DFT-r2SCAN gives an O vacancy holding one H (charge 0; as H on metal; the missing O was bonded to 1 In and 2 Ga; nearest metals Ga at 2.0 Å, Ga at 2.3 Å, In at 2.4 Å, In at 2.7 Å and In at 3.5 Å) in amorphous In-Ga oxide (In:Ga = 1:1) (remark: not checked against measurements; a learned potential made the glass; this form is never the stable one in HSE06) a standard deviation of the whole ESR pattern from In, Ga and H hyperfine splittings of 287.5 mT, a standard deviation of the whole ESR pattern from In, Ga and H hyperfine splittings (without the nucleus that adds most) of 28.0 mT and a participation ratio of the spin (as a share of a cell of about 180 atoms) of 0.043.